Crystal & Space group & Method & Result \\
\hline
Fe2P-type barium iodide & - & r2SCAN+rVV10 & electron effective mass 0.55 m₀ \\
Sc2CoAl4Ge2 & I4/mmm & r²SCAN & average partial charge on scandium by Bader partitioning 1.48 e; average partial charge on cobalt by Bader partitioning -4.75 e; average partial charge on aluminum by Bader partitioning 1.53 e; average partial charge on germanium by Bader partitioning -2.17 e \\
Zr6FeAs2 & P-62m & r²SCAN & shear modulus of elasticity 60.8 GPa; Young's modulus of elasticity 156 GPa; lateral contraction ratio ν 0.29; D_calc 7.10 g cm⁻³; hydrostatic bulk modulus 120 GPa; universal anisotropy index A^U 0.45 \\
Sc4In5Ga2 & P2/m & r²SCAN & formation energy -0.5 eV/atom \\